crystal & symmetry & case & theory & remark & result & experiment \\
\hline
triclinic Ba$_2$BiIrO$_6$ & P$\bar{1}$ & - & HSE06 & doubtful & net magnetic moment μ 0.20 μB/atom & - \\
AuInPd$_2$Sn$_2$ & - & (10$\bar{1}$0)-cut slab, ≈12-Å-thick layer, indices in the ordered crystal's lattice basis & PBEsol & - & work function Φ 4.39 eV & - \\
Hg$_2$La & - & (11$\bar{2}$0)-cut slab, around 8 Å in thickness & LDA & - & work function Φ 4.11 eV & - \\
trigonal BaLaSi$_2$Zn$_2$ & P$\bar{3}$m1 & rubidium dopant on a barium site, Rb doping level: 25% & r2SCAN+SOC & - & density of states within about 0.4 eV of the Fermi energy 0.397 states/eV per atom & - \\
orthorhombic Co$_2$RuSi$_3$Ti$_3$ & Amm2 & - & SevenNet-0 (machine-learned potential) & doubtful: the cell and its end members may not have kept one structure & excess enthalpy over a mechanical mixture of P$\bar{6}$2m TiCoSi and P$\bar{6}$2m TiRuSi 5.610 meV atom⁻¹ & - \\
monoclinic Co$_3$Cu$_3$Ta$_2$ & Cm & (010) surface plane, 3.6 Å thick film & HISS & - & density of states within about 0.2 eV of the Fermi energy 0.164 states/eV per atom; spin polarisation of the electronic states near the Fermi level -39.33 %; largest local spin magnetic moment μ$_{spin}$ 1.847 Bohr magnetons & - \\
tetragonal Al$_2$Au$_2$Y & I4/mmm & neutral yttrium vacancy, 25-atom cell, μ$_i$ = μ$_i$(pure element) & MACE-MPA-0 (machine-learned potential) & - & E$_f$ 3.51 eV & - \\
V4CrMn3 & P4/mmm & W substituting for Cr, 1 in 4 & r2SCAN+rVV10 & doubtful: the average over energy may be far from the value at the Fermi level itself, and can even change the other way & density of states within about 0.4 eV of the Fermi energy 0.515 states/eV per atom & - \\
orthorhombic As$_3$In$_5$N$_2$ & Imm2 & phosphorus dopant on an arsenic site (site 1 of 2), substitution level 1/9 & HSE06 & - & density of states within about 0.4 eV of the Fermi energy 0.024 states/eV per atom & - \\
monoclinic ordered Ge$_{2.5}$Si$_{1.5}$C$_3$ & Cm & phosphorus dopant on a germanium site (site 5 of 5), substitution level 1/20 & GFN1-xTB (tight binding) & - & density of states within about 0.4 eV of the Fermi energy 0.180 states/eV per atom & - \\
orthorhombic AlCr$_5$ & Cmmm & - & BLYP & doubtful: it includes the strain energy of another functional's geometry & E$_f$ 0.04 eV atom⁻¹ & - \\
BaV2O6 & C222 & Ge substituting for V (site 1 of 2), 1 in 6 & r2SCAN & - & total spin magnetic moment of the cell 1 Bohr magnetons; largest local spin magnetic moment μ$_{spin}$ 0.435 Bohr magnetons & - \\
tetragonal Ag$_5$CaLa$_4$ & P4/mmm & neutral calcium antisite on the lanthanum site (site 1 of 2), 40-atom cell, μ$_i$ = μ$_i$(pure element) & r2SCAN & - & E$_f$ -0.03 eV & - \\
HfZr2S3Se3 & Cm & - & BEEF-vdW & doubtful: it includes the strain energy of another functional's geometry & excess enthalpy over a mechanical mixture of Cm HfSSe and Cm ZrSSe -0.439 meV atom⁻¹ & - \\
scheelite NbO$_4$Y & - & (001) surface plane, 13.6 Å thick film & LDA & - & ionization energy 7.57 eV & - \\
WMo3S3Te5 & Pm & P substituting for S (site 1 of 3), 8.33% P & HSE06 & - & theoretical largest energy gap near the Fermi level 0.872 eV; theoretical E$_{gap}$ (HOMO-LUMO) 0.000 eV & - \\
HoOF & R-3m & (0001) surface, 6.3 Å film & HSEsol & - & ionization energy 7.35 eV & - \\
gamma-InSe & R3m & iridium dopant on an indium site (site 2 of 2), substitution level 1/14 & GW (G₀W₀@r2SCAN) & - & theoretical largest energy gap near the Fermi level 1.005 eV; theoretical E$_{gap}$ (HOMO-LUMO) 1.005 eV & undoped InSe (rhombohedral, R3m): band gap = 1.32 eV (indirect) \\
orthorhombic Pt$_3$Sb$_2$ & Ibam & (010) surface plane, 11.0 Å thick film & PBEsol & - & surface formation energy 0.79 J/m2 & - \\
tetragonal Al$_2$BaS$_4$ & I422 & (100) surface plane, 15.3 Å thick film & HSE06 & - & surface formation energy 0.21 J/m2 & - \\
tetragonal AgSc$_2$Si$_2$ & P4/mbm & zirconium dopant on a scandium site, substitution level 1/12 & BEEF-vdW & doubtful: it includes the strain energy of another functional's geometry & substitutional energy -0.08 eV & - \\
rhombohedral ordered Cs$_{0.75}$K$_{0.25}$HfTe$_2$ & R3m & - & PBEsol & - & E$_f$ -0.87 eV atom⁻¹ & - \\
monoclinic N$_6$TaTi$_5$ & C2/m & - & PBEsol & - & bulk modulus B$_0$ 308 GPa & - \\
monoclinic AlKS$_2$ & C2/c & - & AM05 & - & median of the energy distribution of optical transitions 7.074 eV & - \\
monoclinic BiFO$_3$S & P2$_1$/m & - & SevenNet-0 (machine-learned potential) & without LO-TO splitting & highest optical phonon frequency at Γ 881 cm^-1 & - \\
tetragonal BaMnP$_2$Ru & I$\bar{4}$m2 & (100) surface plane, 5.8 Å thick film & rMS-RPBEl & - & net magnetic moment μ 0.54 μB/atom & - \\
tetragonal AsIrOY & P4/nmm & tin dopant on an iridium site, substitution level 1/8 & r2SCAN & doubtful: the result may have an error that comes from the set-up or the analysis & average nearest-neighbor distance at the 4-coordinate dopant site 2.786 Å & - \\
rhombohedral AuMn$_2$N & R$\bar{3}$m & (11$\bar{2}$0) surface plane, 8.6 Å thick film & WC & - & net magnetic moment μ 1.28 μB/atom & - \\
hexagonal GeRhSc & P$\bar{6}$2m & - & HSE06 & - & E$_f$ -1.18 eV atom⁻¹ & - \\
tetragonal Pd$_3$Pt$_2$ & I4/mmm & neutral palladium vacancy (next to 4 Pd and 8 Pt), 25-site supercell & OFR2 & - & density of states within about 0.4 eV of the Fermi energy 1.563 states/eV per atom & - \\
SrH4O2Cl2 & C2/c & - & r2SCAN+D3(BJ) & - & a-axis lattice constant 11.68 Å; unit-cell parameter b 6.368 Å; length of lattice vector c 6.633 Å & - \\
cubic ordered Sr$_{0.5}$Ca$_{0.5}$Y$_2$O$_4$ & F$\bar{4}$3m & - & PBEsol & - & static dielectric constant 13.6 & - \\